Simulation summary

| crystal | system | functional | remark | isotropic ¹⁷⁷Hf hyperfine coupling a [MHz] | axial ¹⁷⁷Hf hyperfine coupling b (A∥ = a + 2b) [MHz] |
|---|---|---|---|---|---|
| ferroelectric orthorhombic hafnium oxide | W(Hf) defect, charge -3, spin 1/2, about C1 symmetry, nucleus: Hf with 7 O at 2.04 to 2.51 Å, 2.94 Å from the atom with the most spin | HSE06 | hardly checked against measurements for such a metal; the electron may be partly the host's own; the isotropic part lacks core polarization | -12.8 | 0.77 |